| formula | symmetry | system | theory | remark | result |
|---|---|---|---|---|---|
| tetragonal Ti4Nb3MoN4 | I4mm | - | BEEF-vdW | - | density of states within about 0.4 eV of the Fermi level 0.602 states/eV per atom |
| Co4SiGe | Imma | - | r²SCAN | - | density of states within about 0.4 eV of the Fermi level 0.731 states/eV per atom; spin polarisation near the Fermi level -60.59 %; largest spin moment on one atom 1.369 μB |
| tetragonal Y2AsO2 | I4/mmm | - | TM | - | density of states within about 0.4 eV of the Fermi level 0.197 states/eV per atom |
| CdI2-type TiTe2 | - | - | r²SCAN+rVV10 | - | density of states within about 0.4 eV of the Fermi level 0.464 states/eV per atom |
| trigonal Zr3Nb2TiN6 | P3m1 | - | BLYP | - | density of states within about 0.4 eV of the Fermi level 0.343 states/eV per atom |
| orthorhombic TaW2Nb | Immm | - | HSEsol | - | density of states within about 0.4 eV of the Fermi level 0.625 states/eV per atom |
| TaPd3 | R-3m | - | PBEsol | - | density of states within about 0.4 eV of the Fermi level 1.294 states/eV per atom; highest zone-centre vibration of the computed cell 206.5 cm⁻¹ |
| cubic TaRu3 | Pm-3m | - | r²SCAN | - | density of states within about 0.4 eV of the Fermi level 1.067 states/eV per atom; highest zone-centre vibration of the computed cell 230.1 cm⁻¹ |
| WInO4 | P21/c | - | PBEsol | - | density of states within about 0.4 eV of the Fermi level 0.401 states/eV per atom; shear modulus (Hill average) 78.02 GPa; Young's modulus (Hill average) 204.8 GPa; Poisson's ratio (Hill average) 0.313; longitudinal speed of sound in a polycrystal 5.872 km/s; transverse speed of sound in a polycrystal 3.065 km/s |
| tetragonal Sc3ZrCu2 | P4/mmm | - | SG4 | - | density of states within about 0.4 eV of the Fermi level 1.000 states/eV per atom |
| orthorhombic La2PtCu3 | Pmm2 | - | PBEsol | - | density of states within about 0.4 eV of the Fermi level 0.626 states/eV per atom |
| VZrTaO6 | P42nm | on the lattice of VRuTaO6 | PBEsol | - | density of states within about 0.4 eV of the Fermi level 0.299 states/eV per atom; spin polarisation near the Fermi level 86.02 %; largest spin moment on one atom 1.331 μB |
| cubic CoAl2 | Fm-3m | - | r²SCAN | - | density of states within about 0.4 eV of the Fermi level 0.580 states/eV per atom |
| La2RhPtGa6 | Amm2 | - | r²SCAN | - | density of states within about 0.4 eV of the Fermi level 0.491 states/eV per atom; shear modulus (Hill average) 35.34 GPa; Young's modulus (Hill average) 94.29 GPa; highest zone-centre vibration of the computed cell 244.4 cm⁻¹; energy of mixing from LaPtGa3 and LaRhGa3 in the I4mm structure 2.108 meV/atom; Poisson's ratio (Hill average) 0.334 |
| rhombohedral SrCaPt3Zn | R3m | - | HSE06 | - | density of states within about 0.4 eV of the Fermi level 0.268 states/eV per atom; highest zone-centre vibration of the computed cell 217.5 cm⁻¹; energy of mixing from Ca2Pt3Zn and Sr2Pt3Zn in the R-3m structure 6.711 meV/atom |
| orthorhombic IrSn | Cmcm | - | r²SCAN | - | density of states within about 0.4 eV of the Fermi level 0.392 states/eV per atom; highest zone-centre vibration of the computed cell 202.6 cm⁻¹ |
| trigonal Ti3Sn2S5Se5 | P3m1 | under an applied pressure of 4 GPa | r²SCAN+D3(BJ) | - | density of states within about 0.4 eV of the Fermi level 0.227 states/eV per atom |
| tetragonal Ti6Zn2Al3In | I4mm | - | HSE12s | - | density of states within about 0.4 eV of the Fermi level 0.615 states/eV per atom; energy of mixing from Ti3ZnAl2 and Ti3ZnIn2 in the P4/mmm structure 3.735 meV/atom |
| trigonal Si3C | P3m1 | under an applied pressure of 9 GPa | HSE06 | doubtful: the cell's symmetry or starting geometry may have kept it from a lower structure | density of states within about 0.4 eV of the Fermi level 0.255 states/eV per atom |
| orthorhombic IrPtAl2 | Cmme | - | r²SCAN | - | density of states within about 0.4 eV of the Fermi level 0.402 states/eV per atom; highest zone-centre vibration of the computed cell 420.4 cm⁻¹ |
| orthorhombic In5N2PAs2 | Imm2 | - | HSE06 | - | density of states within about 0.4 eV of the Fermi level 0.023 states/eV per atom |
| tetragonal CdPbS2 | P4/mmm | - | BLYP | - | density of states within about 0.4 eV of the Fermi level 0.176 states/eV per atom; energy of mixing from PbS and CdS in the Fm-3m structure 57.28 meV/atom |
| orthorhombic Ba3CaIr2Ag2N2 | Fmmm | - | PBEsol | - | density of states within about 0.4 eV of the Fermi level 0.375 states/eV per atom; shear modulus (Hill average) 34.71 GPa; Young's modulus (Hill average) 89.55 GPa; highest zone-centre vibration of the computed cell 880.0 cm⁻¹; energy of mixing from Ba2IrAgN and Ca2IrAgN in the P4/mmm structure 39.91 meV/atom; Poisson's ratio (Hill average) 0.290 |
| rhombohedral YZrCo3Al | R3m | - | r²SCAN | - | density of states within about 0.4 eV of the Fermi level 0.905 states/eV per atom; highest zone-centre vibration of the computed cell 399.6 cm⁻¹; energy of mixing from Zr2Co3Al and Y2Co3Al in the R-3m structure 29.97 meV/atom |
| monoclinic TaNbPt2Pd8 | C2/m | +4.5% [100] uniaxial strain | r²SCAN | - | density of states within about 0.4 eV of the Fermi level 0.583 states/eV per atom; energy relative to the unstrained cell 15.48 meV/atom; uniaxial stress, positive in tension 7.416 GPa |
| monoclinic La6SbAs2Te3 | C2/m | - | SCAN | - | density of states within about 0.4 eV of the Fermi level 0.434 states/eV per atom |
| monoclinic SrCa2Ag2Zn | C2/m | - | r²SCAN+D3(BJ) | - | density of states within about 0.4 eV of the Fermi level 0.690 states/eV per atom; energy of mixing from Ca3Ag2Zn and Sr3Ag2Zn in the Cmmm structure 16.04 meV/atom |
| YHgGa2Al | F222 | - | HSE06 | - | density of states within about 0.4 eV of the Fermi level 0.320 states/eV per atom; highest zone-centre vibration of the computed cell 287.9 cm⁻¹ |
| monoclinic Nb2V4N3 | C2 | - | LDA | - | density of states within about 0.4 eV of the Fermi level 0.610 states/eV per atom |
| cubic CdHg3Se4 | Pm-3m | - | HSE06 | - | density of states within about 0.4 eV of the Fermi level 0.321 states/eV per atom; highest zone-centre vibration of the computed cell 153.1 cm⁻¹ |
| tetragonal V2CuPd5 | I4/mmm | - | r²SCAN+SOC | - | density of states within about 0.4 eV of the Fermi level 0.843 states/eV per atom; energy of mixing from VCu3 and VPd3 in the P4/mmm structure -35.52 meV/atom |
| Mn3Co | Pm-3m | - | PBEsol | doubtful | density of states within about 0.4 eV of the Fermi level 1.381 states/eV per atom |